Simulation summary

r2SCAN+rVV10 gives CsGeBr$_3$ [Cmcm] a formation energy of -1.24 eV per atom.
r2SCAN gives Li$_2$AlO$_2$F [P6$_3$/mmc] a formation energy of -3.02 eV per atom.